Computed values

* [Co(C$_3$H$_6$NO$_2$)(H$_2$O)$_4$]⁺ cation in water, octahedral, quartet, ligand bound by 1 amine N and 1 carboxyl O; ligand, in any protonation state: β-alaninate: B3LYP-D4/C-PCM with 12 explicit outer waters mean Co–N_amine distance 2.130 angstrom, average Co–O bond distance for coordinated carboxy groups 2.132 angstrom, average cobalt–water bond length 2.152 angstrom, number of H-bonds donated to outer-shell waters 9, hydrogen-bond number N$_{HB}$ (donor: outer waters, acceptor: solute) 5